crystal	case	theory	remark	log10 of the reactive sticking probability at 300 °C, assuming no blocking by the layer
(CH3)3CNH2* → CH3C(CH2)(CH3)NH2* + H* on Mo(110) precovered with 10.7 O/nm²	cell cross-section 1.12 nm^2	harmonic transition-state theory on optB88-vdW//rev-vdW-DF2	the same calculation in rev-vdW-DF2 missed its lab check on clean surfaces' barriers; the layer has a lower arrangement that the search missed; the layer rearranges into a higher form than its reference, and a lower one may exist; any barrier to entering the layer is left out; may be too fast, as any rise to the separated fragments isn't counted	-1.0
CoH(PF3)4* → CoH(PF3)3* + PF3* on Cl-precovered (6.4 nm⁻²) Co/Si-terminated CoSi(100)	cell cross-section 1.56 nm^2	harmonic transition-state theory on RPBE//rev-vdW-DF2	may be too fast, as any rise to the separated fragments isn't counted	-24.3
the reaction ScCp3* → ScCp2* + (Cp)* on Al/Sc-terminated Al3Sc(111) precovered with 3.4 C2H5 per nm²	2.03 nm² cell	harmonic transition-state theory on rev-vdW-DF2	this method missed its lab check on clean surfaces' barriers; the layer rearranges into a higher form than its reference, and a lower one may exist; any barrier to entering the layer is left out; only an estimate, as no saddle converged; may be too fast, as any rise to the separated fragments isn't counted	-0.1
reaction Co(acac)2* → Co(CH3C(O)CHC(CH2)O)(acac)* + H* on Si-terminated CoSi2(111) precovered with 2.7 N(CH3)2 per nm²	1.49 nm² cell, acac: acetylacetonate	harmonic transition-state theory on RPBE//rev-vdW-DF2	may be too fast, as any rise to the separated fragments isn't counted	-26.3